DFT results

Q: What does AM05 give for Co2 In1 Ni2 Sb2 Sn1 [Pmm2] (remark: doubtful: it includes the strain energy of another functional's geometry)?
A: The formation energy is -0.16 eV/atom.

Q: What does DFT-PBEsol give for niobium substituting for tungsten (NbW) in Ca1 O4 W1 [C2/c] (substitution level 1/4)?
A: The net spin moment of the cell is 1 μB and the largest spin moment on one atom is 0.128 μB.

Q: What does BEEF-vdW give for Ga1 Rh2 Si1 Y1 (1 0 0) [P4/nmm] (film thickness 8.1 Å) (remark: doubtful)?
A: The density of states within about 0.2 eV of the Fermi level is 0.547 states/eV per atom.

Q: What does DFT-r2SCAN give for Ca1 Pt2 Sc1 Ti1 (1 0 0) [I-4m2] (film thickness 10.9 Å)?
A: The density of states within about 0.2 eV of the Fermi level is 0.993 states/eV per atom.

Q: What does r2SCAN+rVV10 give for manganese substituting for antimony (MnSb) in rhombohedral Sb₂Te₃ (substitution level 1/14)?
A: The substitution energy is -0.66 eV.

Task: estimate the DFT-PBEsol result for Ge3 Ru4 V1 [I4/mmm].
Answer: volume 13.4 Å³/atom

Task: estimate the DFT-r2SCAN result for Mn1 O2 (1 1 0) [I4/m] (film thickness 13.7 Å) (remark: not the ground state).
Answer: largest spin moment on one atom 2.691 μB

Q: What does DFT (LDA) give for the (010) surface of Cd2STe [Pmc21] (22.5 Å film)?
A: The electron affinity is 4.88 eV.

Q: What does DFT-PBEsol give for a neutral platinum vacancy (VPt) (8-fold site) in CaCu5-type SrPt₅ (Sr-rich limit, 36-atom supercell)?
A: The formation energy is 1.50 eV.

Task: estimate the DFT-HSE06 result for Au4 Ca1 Sc1 [P4/mmm].
Answer: density of states within about 0.4 eV of the Fermi level 0.388 states/eV per atom

Q: What does r2SCAN-L give for S5 Sc8 Se2 Te3 [P1]?
A: The density of states within about 0.4 eV of the Fermi level is 0.504 states/eV per atom.

Q: What does optPBE-vdW give for Pt8 W1 (0 0 1) [I4/mmm] (film thickness 7.8 Å)?
A: The density of states within about 0.2 eV of the Fermi level is 1.162 states/eV per atom.

Task: estimate the HSE03 result for Ni1 Si2 Sr1 (11-20) [R3m] (film thickness 9.7 Å) (remark: doubtful).
Answer: density of states within about 0.2 eV of the Fermi level 0.370 states/eV per atom

Task: estimate the DFT-r2SCAN result for Ba1 Ge2 Ru2 (1 0 0) [Fddd] (film thickness 11.0 Å).
Answer: surface energy 1.39 J/m2

Q: What does DFT-HSE06 give for N2 O1 Ta1 Y1 (0 1 0) [Pmc2₁] (film thickness 6.1 Å)?
A: The mean distance to the nearest neighbour is 2.011 Å, the distance between the film's outermost nuclei is 4.603 Å and the shortest distance between two atoms is 1.915 Å.

Q: What does DFT-HSE06 give for a neutral arsenic vacancy (VAs) (site 2 of 2) in As4 P1 Se3 Y8 [R-3m] (32-atom cell, chemical potentials of the pure elements) (remark: doubtful: it includes the strain energy of another functional's geometry)?
A: The formation energy is 4.27 eV.